DFT results

HSE06 hybrid DFT run on AgYSrS₃ in C2/m, no. 12 finished: calculated least direct gap = 1.82 eV, calculated band gap with spin-orbit coupling = 1.77 eV